Formula	Space group	System	Theory	Work function [eV]
(102)-oriented TiNb4Al surface	P4/mmm	-	LDA	4.37
Pt2B	P42/mnm	(110) surface	r²SCAN	4.91
BaPt2Be2	I4/mmm	(102) surface	r²SCAN	3.54
(01-15)-oriented Bi2SbTe surface	R-3m	-	r2SCAN+rVV10	4.40